Crystal & Space group & Case & expt. & Functional & Remark & Result \\
\hline
RbY₂TlS₄ & #187 & - & - & r2SCAN meta-GGA & - & density 4.621 g/cm^3; average nearest-neighbor distance 2.892 angstrom; unit-cell parameter a 4.036 angstrom; lattice parameter c 15.18 angstrom; mean bond length between the S site and its 3 nearest neighbours 2.762 angstrom \\
MgBr₂ & #166 & - & MgBr2 (P-3m1): band gap = 8.2 eV & HSEsol & - & calculated E_gap 5.48 eV \\
Sn₂Si₇C & #160 & +1.5% biaxial strain in the (0001) plane, other dimensions held & - & MACE-MPA-0 (machine-learned potential) & without LO-TO splitting & highest Γ-point phonon frequency 543 cm⁻¹ \\
Al5P2As3 & Cm & - & - & HSE06 hybrid DFT & - & calculated Eg^dir 2.524 eV; hole effective mass (harmonic mean over directions) 0.319 m_0 \\
ErRh₂PtB & #123 & - & - & PBEsol+SOC & - & density of electronic states g(E) within roughly 0.2 eV on either side of the Fermi level 1.414 states/eV per atom; largest atomic spin magnetic moment 2.550 μ_B; maximum absolute m_orb over all atomic sites 3.374 μ_B \\
In₂CS & #115 & - & - & DFT-LDA & - & conduction-band effective mass 0.04 m_0 \\
TiN & #160 & - & - & GGA-PBEsol & - & in-plane ρλ product 32.62 10⁻¹⁶ Ω m²; ρλ figure of merit for c-axis transport 52.26 10⁻¹⁶ Ω m²; energy relative to the rock-salt phase 98.43 meV atom⁻¹ \\
CaAuAs & #187 & - & - & HSE06 hybrid DFT & - & incompressibility 65 GPa \\